- CdZnSeTe (P3m1), +2.4% uniaxial strain along [11-20]: PBEsol E(ε) − E(0) 1.930 meV per atom, axial stress under uniaxial loading (tensile positive) 0.996 GPa
- ordered Cd0.75Hg0.25Te (Pm), -1.5% uniaxial deformation along [010]: SevenNet-0 (machine-learned potential) E(ε) − E(0) 0.711 meV per atom, axial stress under uniaxial loading (tensile positive) -0.413 GPa
- ordered CdSe0.5Te0.5 (R3m), ε_biax = +2% in the (0001) plane, all other strains zero: r2SCAN+rVV10 E(ε) − E(0) 8.098 meV per atom, average in-plane stress (σxx + σyy)/2 (tensile > 0) 1.979 GPa
- ordered W0.5Mo0.5Se2 (P-6m2), -0.75% (0001) biaxial strain: PET-OMat-S+D3(BJ) (machine-learned potential) E(ε) − E(0) 1.516 meV per atom, average in-plane stress (σxx + σyy)/2 (tensile > 0) -1.654 GPa
- ScIn3O6 (R3), -2% uniaxial deformation along [0001]: PBEsol E(ε) − E(0) 2.603 meV per atom, axial stress under uniaxial loading (tensile positive) -3.091 GPa
- zinc-blende GaSb (F-43m), -4.5% (111) biaxial strain: PBE+D4 E(ε) − E(0) 48.36 meV per atom, average in-plane stress (σxx + σyy)/2 (tensile > 0) -6.332 GPa
- ordered Ti0.5Zr0.5S2 (P3m1), +1.5% uniaxial deformation along [11-20]: PET-MAD-S 1.6+D3(BJ) (machine-learned potential) E(ε) − E(0) 1.835 meV per atom, axial stress under uniaxial loading (tensile positive) 1.851 GPa
- Ta8CN7 (Pm), +3% uniaxial deformation along [100]: PET-MAD-S 1.6 (machine-learned potential) E(ε) − E(0) 14.66 meV per atom, axial stress under uniaxial loading (tensile positive) 6.362 GPa
- GeSi2O6 (C222), +2% uniaxial deformation along [001]: PBEsol E(ε) − E(0) 1.405 meV per atom, axial stress under uniaxial loading (tensile positive) 1.629 GPa
- SrHgPBr (Pmm2), +1% uniaxial deformation along [010]: revPBE+D3(BJ) E(ε) − E(0) 0.404 meV per atom, axial stress under uniaxial loading (tensile positive) 0.455 GPa
- BiSbSe2Te, sheet, +1% in-plane biaxial strain: r²SCAN E(ε) − E(0) 1.607 meV per atom, avg. in-plane σ2D (tension > 0) 0.832 N/m
- 3C-SiC (F-43m), ε_biax = +2% in the (111) plane, all other strains zero: PBE E(ε) − E(0) 14.24 meV per atom, average in-plane stress (σxx + σyy)/2 (tensile > 0) 10.68 GPa
- NiCuSe2S2 (P2/m), +4.5% shear strain between [010] and [100]: SevenNet-0 (machine-learned potential) E(ε) − E(0) 0.514 meV per atom, shearing stress (τ) 0.225 GPa
- MnFe5 (P-3m1), ε_biax = +1.5% in the (0001) plane, all other strains zero: MEAM (force field) E(ε) − E(0) 6.162 meV per atom, average in-plane stress (σxx + σyy)/2 (tensile > 0) 5.366 GPa
- TiMoSi4 (Amm2), -2.4% (100) biaxial strain: SevenNet-l3i5 (machine-learned potential) E(ε) − E(0) 6.280 meV per atom, average in-plane stress (σxx + σyy)/2 (tensile > 0) -2.860 GPa
- gamma-Ni2SiO4, ε_biax = +2.4% in the (111) plane, all other strains zero: MACE-MPA-0 (machine-learned potential) E(ε) − E(0) 17.65 meV per atom, average in-plane stress (σxx + σyy)/2 (tensile > 0) 11.34 GPa
- Tl3SbS3 (R3m), +2.25% shear strain between [0001] and [1-100]: SevenNet-0 (machine-learned potential) E(ε) − E(0) 0.098 meV per atom, shearing stress (τ) 0.050 GPa
- Cd6SSe5 (P3m1), [0001]–[11-20] shear strain: +1.12%: PBE E(ε) − E(0) 0.154 meV per atom, shearing stress (τ) 0.143 GPa
- Sn2GeSiO8 (Cmmm), +0.75% uniaxial strain along [010]: PBEsol E(ε) − E(0) 0.662 meV per atom, axial stress under uniaxial loading (tensile positive) 3.182 GPa
- ordered Sn0.25Ge0.75Se (C2/m), +1% (001) biaxial strain: PET-OMat-S (machine-learned potential) E(ε) − E(0) 1.383 meV per atom, average in-plane stress (σxx + σyy)/2 (tensile > 0) 0.895 GPa
- YPtBi (F-43m), -0.8% uniaxial strain along [001]: PBEsol E(ε) − E(0) 0.569 meV per atom, axial stress under uniaxial loading (tensile positive) -0.938 GPa
- MgO (Fm-3m), -2.4% strain along [111], no Poisson relaxation: PBE+D3(BJ) E(ε) − E(0) 6.281 meV per atom, axial stress under uniaxial loading (tensile positive) -8.707 GPa
- MgZnO2 (Cmmm), +1.6% biaxial strain in the (001) plane: r²SCAN E(ε) − E(0) 2.823 meV per atom, average in-plane stress (σxx + σyy)/2 (tensile > 0) 2.332 GPa
- Hg2SSe (P3m1), -1% uniaxial strain along [0001]: Stillinger-Weber (force field) E(ε) − E(0) 0.562 meV per atom, axial stress under uniaxial loading (tensile positive) -0.673 GPa
- CdSnSiGeO7 (P1), -1.2% uniaxial deformation along [010]: r²SCAN E(ε) − E(0) 0.779 meV per atom, axial stress under uniaxial loading (tensile positive) -1.615 GPa
- RuIn3 (P42/mnm), +3% uniaxial strain along [110], other dimensions held: SevenNet-l3i5 (machine-learned potential) E(ε) − E(0) 8.676 meV per atom, axial stress under uniaxial loading (tensile positive) 3.845 GPa
- Pt2Mo-type VNi2, +0.75% (010) biaxial strain: MEAM (force field) (remark: doubtful: it relaxed to a cell whose proportions differ from the given one's by over 8%) E(ε) − E(0) 2.125 meV per atom, average in-plane stress (σxx + σyy)/2 (tensile > 0) 3.659 GPa
- B2 MgAg (Pm-3m), +3% uniaxial deformation along [110]: PET-OMAD-S (machine-learned potential) E(ε) − E(0) 3.352 meV per atom, axial stress under uniaxial loading (tensile positive) 2.128 GPa
- MnFeGa2F10 (C2/m), -3% (001) biaxial strain: PBE (remark: doubtful) E(ε) − E(0) 9.087 meV per atom
- Na2CoGaO4 (C2/m), +2.4% strain along [010], no Poisson relaxation: PBEsol E(ε) − E(0) 5.349 meV per atom, axial stress under uniaxial loading (tensile positive) 7.158 GPa
- orthorhombic FeSe2, +2.4% uniaxial deformation along [010]: LDA (remark: doubtful) E(ε) − E(0) 8.808 meV per atom, axial stress under uniaxial loading (tensile positive) 7.303 GPa
- Mo3Nb2VS12, sheet, +1.5% in-plane biaxial strain: MACE-MPA-0 (machine-learned potential) E(ε) − E(0) 6.716 meV per atom, avg. in-plane σ2D (tension > 0) 2.256 N/m